Formula	Symmetry	Case	Method	Aluminum-27 nuclear quadrupole coupling eQV_zz/h [MHz]	η	net unpaired spin inside the atomic Voronoi polyhedron [electrons]	PAW-sphere s spin population of the atom [electrons]	Local p-channel spin population (PAW-sphere projection) [electrons]	Integrated d spin density inside the atomic PAW sphere [electrons]
wurtzite AlN	P63mc	Mo on Al's site, charge +2, spin 1/2, about Cs symmetry, nucleus: Al with 4 N at 1.85 to 1.95 Å, 3.17 Å from the atom with the most spin, mean of 2 alike	HSE	8.40	0.49	0.006	0.002	0.003	0.001